Calculated properties

Compound & Symmetry & System & Theory & Formation energy [eV] \\
\hline
SnSSe & R3m & $\mathrm{Se_{Sn}}^{×}$ defect (site 2 of 2), vs. pure elements, 24 atoms/cell & LDA & 1.5 \\